Computed values

- orthorhombic Zr3Ge4 [Cmcm]: MACE-MPA-0 (machine-learned potential) (remark: without LO-TO splitting) highest zone-center phonon 254 cm⁻¹
- Ni3Au2Zn3 [P-4m2], -0.75% uniaxial strain along [001]: r2SCAN meta-GGA density of states within about 0.2 eV of the Fermi level 0.365 states/eV per atom, energy relative to the unstrained cell 0.161 meV/atom, uniaxial stress, positive in tension -0.666 GPa